| crystal | space group | case | functional | result |
|---|---|---|---|---|
| Rb2LiLuCl6 | Fm-3m | O substituting for Cl, 1 in 24 | r²SCAN | net spin magnetisation per cell 1 μ_B; maximum local spin moment 0.814 μ_B |
| Ti4N3 | I4/mmm, tetragonal | (100) surface plane, 8.4 Å film | r²SCAN+D3(BJ) | electronic density of states near the Fermi level (within about 0.2 eV) 0.620 states/eV per atom |
| HgZn5Se2Te4 | P3, trigonal | - | MACE-MPA-0+D3(BJ) (machine-learned potential) | VRH shear modulus G 18.64 GPa; VRH-averaged elastic modulus E 49.90 GPa; elastic stiffness c11 77.14 GPa; elastic stiffness c12 43.21 GPa; elastic stiffness c13 31.31 GPa; elastic stiffness c33 97.88 GPa |
| Zr2NbPd | P4/mmm, tetragonal | (110) surface plane, 7.1 Å film | r²SCAN | nearest-neighbor distance averaged over all atoms 2.851 Å; slab thickness between the outermost nuclei 4.744 Å; shortest nearest-neighbor distance 2.775 Å |